## ordered Sn₀.₁₂₅Ge₀.₁₂₅Si₀.₇₅ (space group Pm)
HSE03 results
remark: doubtful: the step to a band edge, which was taken from another method's bands, may not hold here
calculated minimum direct energy gap: 0.738 eV

## ordered Zr₀.₂₅Hf₀.₇₅O₂ (space group P2/m)
HSE03 results
calculated band gap: 5.10 eV

## CNNbTa (space group P-6m2)
revTPSS results
near-Fermi-level density of states (DOS, window half-width ≈ 0.2 eV): 0.493 states/eV per atom

## ordered Hf₀.₅Ti₀.₅MoSi₄ (space group Pm)
SevenNet-l3i5 (machine-learned potential) results
remark: without LO-TO splitting
highest-frequency Γ mode without LO–TO splitting: 397 cm-1

## ZrMo2O8 (space group C2/c), +2% uniaxial strain along [100], other dimensions held
PBE results
energy relative to the unstrained structure: 2.389 meV/atom
tension-positive uniaxial stress: 3.206 GPa

## zinc blende indium nitride
PET-OMAD-S (machine-learned potential) results
bulk modulus B0: 131 GPa
experiment: InN (wurtzite, P63mc): bulk modulus = 144 GPa (X-ray diffraction)

## C₂MoSiW₂ (space group Amm2), +6.75% shear strain between [001] and [010]
vdW-DF-cx results
near-Fermi-level density of states (DOS, window half-width ≈ 0.2 eV): 0.441 states/eV per atom

## ordered Na₀.₅Li₀.₅CuSe (space group P4mm)
PW91 results
lowest optical-branch frequency at the BZ center (negative for an imaginary mode): 73.72 cm-1

## ordered Mg₀.₂₅Cd₀.₂₅Zn₀.₅O (space group Amm2), -1.2% biaxial strain in the (001) plane
PBEsol+D3 results
average volume per atom: 13.0 Å3/atom

## ordered Sn₀.₅Ge₂.₅Pb₂ (space group I-4)
PBEsol results
average volume per atom: 30.9 Å3/atom

## ordered In₀.₅Ga₀.₅Bi (space group P4/mmm), +3% biaxial strain in the (001) plane
WC results
near-Fermi-level density of states (DOS, window half-width ≈ 0.2 eV): 0.552 states/eV per atom
average electron speed at the Fermi level: 9.074 10⁵ m/s

## STeW, freestanding sheet
PBE0@PBE results
calculated minimum direct energy gap: 2.664 eV